At the LAK on r2SCAN geometries level, an O atom (bonded to 1 In, 1 Ga and 1 Zn; 3.44 Å from the defect) at an O vacancy holding one H (charge -1; as H on metal; the missing O was bonded to 1 In, 1 Ga and 1 Zn; nearest metals Ga at 1.8 Å, Zn at 2.1 Å, In at 2.3 Å, Zn at 2.9 Å and Zn at 3.2 Å) in reduced-density amorphous InGaZnO4 (ρ = 5.24 g cm⁻³) (remark: such values missed their lab check; a learned potential made the glass; it may ionize in a larger cell; metals trap two of the electrons, and in HSE06 such forms are almost never as stable as charge +1) shows an electric quadrupole coupling constant C_Q of the O-17 nucleus of 3.51 MHz.